DFT results

crystal	space group	case	theory	remark	dNN(Li–N) at q = +4 [Å]	off-centre displacement of the Li atom at charge +4 [Å]	dNN(Li–N) at q = +2 [Å]	off-centre displacement of the Li atom at charge +2 [Å]	dNN(Li–N) at q = +1 [Å]	off-centre displacement of the Li atom at charge +1 [Å]
monoclinic Al₇BN₈	Cm, #8	lithium-for-aluminum substitution (LiAl), an ordered alloy, on the 4b site with 4 N neighbours at a mean 1.90 Å	DD-RSH-CAM	this charge state isn't settled	1.93	1.46	1.82	0.32	1.85	0.23